## VTa2N3 (space group #155), lattice parameters set to VW2N3 values
HSE06 results
density of states within about 0.2 eV of the Fermi level: 0.022 states/eV per atom

## Mg2Al2S2Se3 (space group #164), uniaxial [1-100] strain of -1.5%
HSE06+D3 results
lattice constant a: 3.765 Å
lattice constant c: 15.82 Å
density: 3.417 g/cm³
mean distance to the nearest neighbour: 2.362 Å
shortest distance from Al to its first shell of neighbours: 2.157 Å
longest distance from Al to its first shell of neighbours: 2.157 Å

## SrVNiAs2 (space group #119)
PBEsol+U results
net moment: 0.2 μB/atom

## Mo2CuAl (space group #123), lattice parameters set to Ti2CuAl values
LDA results
density of states within about 0.2 eV of the Fermi level: 0.508 states/eV per atom
mean Fermi velocity: 5.211 10⁵ m/s

## ZrPt2Ga (space group #194)
PBEsol results
volume: 17 Å³/atom

## YRuIn5 (space group P4/mmm)
SCAN results
density of states within about 0.2 eV of the Fermi level: 0.370 states/eV per atom

## Si2GeSn (space group #156)
vdW-DF3-opt1 results
volume: 24 Å³/atom

## HgBe3S3Se (space group #160), uniaxial [11-20] strain of -2%
PBEsol results
lowest optical phonon at the zone centre (negative if imaginary): 35.43 cm⁻¹

## AlPS2TeSe (space group #1), 1:1 superlattice
QSGW results
calculated band gap: 2.8 eV

## Rb2SnCd2Te4 (space group #12)
r²SCAN+SOC results
volume: 37 Å³/atom

## Ca3AuAl3Si2 (space group P-62m), on the lattice of Ca3NiAl3Si2
r2SCAN results
density of states within about 0.2 eV of the Fermi level: 0.179 states/eV per atom

## MoNiAl2 (space group #225)
MACE-MPA-0 (machine-learned potential) results
longitudinal speed of sound in a polycrystal: 6.157 km/s
transverse speed of sound in a polycrystal: 3.022 km/s
elastic Debye temperature: 427.0 K